* amorphous InGaZnO4 quenched at 270 K/ps, O atom (bonded to 2 In, 1 Ga and 1 Zn; 3.37 Å from the defect) at interstitial H (charge -1; as a hydroxyl; nearest metals Zn at 2.3 Å, In at 2.5 Å, In at 2.6 Å, In at 2.7 Å and In at 2.9 Å): r2SCAN (remark: not checked against measurements; a learned potential made the glass; metals trap two of the electrons, and in HSE06 such forms are almost never as stable as charge +1; without the cell's charged background, about 0.2 eV higher per unit of positive charge; with the core hole its sign may differ) initial-state O 1s core-level shift (CLS) from the mean O binding energy in the defect-free film -0.22 eV, initial-state chemical shift of the O 1s XPS binding energy from the same atom's defect-free value 0.04 eV